Calculated properties

| Crystal | Symmetry | Functional | Colour CIELAB (L*) | Colour CIELAB (a*) | Colour CIELAB (b*) | Colour CIELAB (C*) |
|---|---|---|---|---|---|---|
| Ca1 Se2 Te1 | P4/mmm | r2SCAN+rVV10 | 98 | -4 | 11 | 12 |